DFT results

| formula | space group | system | method | input longitudinal modulus for the AMSET calculation [GPa] |
|---|---|---|---|---|
| ordered Sn0.5Ge0.5S | P21/m, #11 | - | strained cells' stresses (r²SCAN+rVV10) | 62 |
| LiNbO3-type ZnGeO3 | R3c | temperature: 300, bands: hse06, carriers: electrons, doping: 19 | strained cells' stresses (r²SCAN) | 379 |